First-principles data

Calculations on an O atom (bonded to 2 In and 2 Zn; 2.51 Å from the defect) at interstitial H (charge -1; as H on metal; nearest metals Zn at 1.7 Å, In at 1.9 Å, Zn at 3.0 Å, Ga at 3.3 Å and Ga at 3.5 Å) in underdense amorphous InGaZnO$_4$ of density 5.53 g/cm³ with LAK on r2SCAN geometries (remark: such values missed their lab check; a learned potential made the glass; usually not the lowest form at this charge) yield a ¹⁷O quadrupole coupling C_Q (eQV_zz/h) of -2.38 MHz.